## ZnTlGaO₄ (#160), neutral gallium on the thallium site (GaTl), 28-atom supercell
HSE06@PBE results
theoretical largest energy gap near the Fermi level: 1.630 eV
theoretical E_LUMO − E_HOMO: 1.630 eV

## Bi₂O₂Se(101) surface (#139), 7.4 Å thick film
HSE06@PBE results
IP: 5.30 eV
expt.: Bi2O2Se (I4/mmm): ionisation energy 5.1 eV (n-type, valence band level)